Computed values

At the r2SCAN with spin–orbit coupling level, Y3Fe6CoNi2 in R-3m shows a m_L(Fe) with spins along the c direction of 0.051 μ_B and a m_orb(Fe) for M ∥ a of 0.053 μ_B. At the r2SCAN with spin–orbit coupling level, Ca2VO3 in P-3m1 shows a vanadium orbital moment m_orb for the [0.03 0.06 1] spin direction of -0.026 μ_B and a vanadium orbital moment m_orb for the [0.50 1 −0.01] spin direction of -0.022 μ_B. According to r2SCAN with spin–orbit coupling, FeCo2Ni3 in P21/m has an iron orbital moment m_orb for the [−0.82 0 1] spin direction of 0.066 μ_B and a Fe orbital moment for magnetization along the b axis of 0.053 μ_B. At the r2SCAN with spin–orbit coupling level, Cr2NiRh2 in C2/m shows a chromium orbital moment m_orb for the [0.83 0 1] spin direction of 0.004 μ_B, a rhodium orbital moment m_orb for the [0.83 0 1] spin direction of 0.011 μ_B and a Cr orbital moment for magnetization along the b axis of 0.009 μ_B. According to r2SCAN with spin–orbit coupling, NiPt2 in P21/c has a nickel orbital moment m_orb for the [1 0 0.58] spin direction of 0.020 μ_B and a Ni orbital moment for magnetization along the b axis of 0.014 μ_B. At the r2SCAN with spin–orbit coupling level, V3Cr2Fe in P4/mmm shows a m_L(Cr) with spins along the c direction of -0.006 μ_B, a m_L(Fe) with spins along the c direction of 0.040 μ_B, a m_orb(Cr) for M ∥ a of -0.005 μ_B and a m_orb(Fe) for M ∥ a of 0.039 μ_B. At the r2SCAN with spin–orbit coupling level, KMnAlO4 in P2/m shows a manganese orbital moment m_orb for the [0.32 0 1] spin direction of -0.014 μ_B and a Mn orbital moment for magnetization along the b axis of -0.010 μ_B. At the r2SCAN with spin–orbit coupling level, Cr2RhIr5 in Amm2 shows a Rh orbital moment for magnetization along the b axis of 0.021 μ_B and a m_L(Rh) with spins along the c direction of 0.033 μ_B.